First-principles data

single Mo adatom on Co(0001) with Mg in a quarter of its top layer | transition-state theory on r2SCAN+rVV10 with RPBE's prefactor (remark: not checked against measurements; the adatom is metastable, as it's lower once it enters or rearranges the surface; the added element's arrangement is assumed) | hopping rate per path in the easiest direction at 25 °C: 4e-05 s⁻¹ | hopping rate per path in the easiest direction at 100 °C: 0.11 s⁻¹ | hopping rate per path in the easiest direction at 250 °C: 930 s⁻¹ | hopping rate per path in the easiest direction at 400 °C: 140000 s⁻¹
a single Ru adatom on two layers of pseudomorphic Nb on W(110) | transition-state theory on RPBE with r2SCAN+rVV10's prefactor (remark: not checked against measurements; the added element's arrangement is assumed) | hopping rate per path in the easiest direction at 25 °C: 360000 s⁻¹ | hopping rate per path in the easiest direction at 100 °C: 7.5e+06 s⁻¹ | hopping rate per path in the easiest direction at 250 °C: 2.4e+08 s⁻¹ | hopping rate per path in the easiest direction at 400 °C: 1.7e+09 s⁻¹
a single Ir adatom on Cu(111) | transition-state theory on RPBE with r2SCAN+rVV10's prefactor (remark: the same calculation in r2SCAN+rVV10 missed its lab check on barriers; only a scale, as the barrier is under 3 kT) | hopping rate per path in the easiest direction at 100 °C: 1.5e+11 s⁻¹ | hopping rate per path in the easiest direction at 250 °C: 3e+11 s⁻¹ | hopping rate per path in the easiest direction at 400 °C: 4.4e+11 s⁻¹
single Ru atom adsorbed on a pseudomorphic Pd single layer on Ru(0001) | transition-state theory on PBEsol with r2SCAN+rVV10's prefactor (remark: not checked against measurements; the added element's arrangement is assumed; only a scale, as the barrier is under 3 kT) | hopping rate per path in the easiest direction at 400 °C: 1.6e+11 s⁻¹
one adsorbed H atom on the bare (101̄0) surface of GaN | transition-state theory on rev-vdW-DF2 with r2SCAN+rVV10's prefactor (remark: the same calculation in r2SCAN+rVV10 missed its lab check on barriers) | hopping rate per path in the easiest direction at 25 °C: 1.2e-19 s⁻¹ | hopping rate per path in the easiest direction at 100 °C: 3.6e-13 s⁻¹ | hopping rate per path in the easiest direction at 250 °C: 9.6e-06 s⁻¹ | hopping rate per path in the easiest direction at 400 °C: 0.13 s⁻¹
lone Rh adatom on Rh(111) precovered with 0.25 ML of O | transition-state theory on r2SCAN+rVV10 (remark: not checked against measurements; the slab's magnetism may be an artefact; the added element's arrangement is assumed; the prefactor is assumed, and may be tenfold off) | hopping rate per path in the easiest direction at 25 °C: 1.5e+06 s⁻¹ | hopping rate per path in the easiest direction at 100 °C: 3.9e+07 s⁻¹ | hopping rate per path in the easiest direction at 250 °C: 1.8e+09 s⁻¹ | hopping rate per path in the easiest direction at 400 °C: 1.6e+10 s⁻¹
a single Cu adatom on bare α-quartz SiO2(0001), closed by siloxane bridges | transition-state theory on r2SCAN+rVV10 (remark: this method missed its lab check on barriers; the prefactor is assumed, and may be tenfold off; only a scale, as the barrier is under 3 kT) | hopping rate per path in the easiest direction at 100 °C: 4.4e+11 s⁻¹ | hopping rate per path in the easiest direction at 250 °C: 1.4e+12 s⁻¹ | hopping rate per path in the easiest direction at 400 °C: 2.9e+12 s⁻¹
one adsorbed F atom on an Mo(110) substrate | transition-state theory on PBEsol with r2SCAN+rVV10's prefactor (remark: the same calculation in r2SCAN+rVV10 missed its lab check on barriers; only a scale, as the barrier is under 3 kT) | hopping rate per path in the easiest direction at 25 °C: 1.2e+12 s⁻¹ | hopping rate per path in the easiest direction at 100 °C: 1.5e+12 s⁻¹ | hopping rate per path in the easiest direction at 250 °C: 2e+12 s⁻¹ | hopping rate per path in the easiest direction at 400 °C: 2.4e+12 s⁻¹
single Mo atom adsorbed on monolayer 1T-HfS₂ | transition-state theory on PBEsol with r2SCAN+rVV10's prefactor (remark: the same calculation in r2SCAN+rVV10 missed its lab check on barriers; assumes that the spin changes freely along the path) | hopping rate per path in the easiest direction at 25 °C: 3.9e-14 s⁻¹ | hopping rate per path in the easiest direction at 100 °C: 7.2e-09 s⁻¹ | hopping rate per path in the easiest direction at 250 °C: 0.0073 s⁻¹ | hopping rate per path in the easiest direction at 400 °C: 16 s⁻¹
single Ru adatom on Ta(110) with Ga in a quarter of its top layer | transition-state theory on r2SCAN+rVV10 (remark: not checked against measurements; the added element's arrangement is assumed) | hopping rate per path in the easiest direction at 25 °C: 2e-09 s⁻¹ | hopping rate per path in the easiest direction at 100 °C: 3.7e-05 s⁻¹ | hopping rate per path in the easiest direction at 250 °C: 2.8 s⁻¹ | hopping rate per path in the easiest direction at 400 °C: 1400 s⁻¹